Calculated properties

Hf2NSn (R3m, rhombohedral)
functional: r2SCAN meta-GGA
formation energy: -1.09 eV per atom

Ag4LaY (F-43m)
functional: DFT-LDA
volume: 20.6 Å³ per atom

CuRh2Sc (P4/mmm, tetragonal)
functional: r²SCAN+rVV10
density of states within about 0.2 eV of the Fermi level: 1.165 states/eV per atom
mean Fermi velocity: 2.928 10⁵ m/s

Cu3Ni3Sn2 (Fmmm, orthorhombic)
functional: PET-OMat-S (machine-learned potential)
remark: doubtful: the cell and its end members may not have kept one structure
energy of mixing from Ni3Sn and Cu3Sn in the Pm-3m structure: -5.264 meV/atom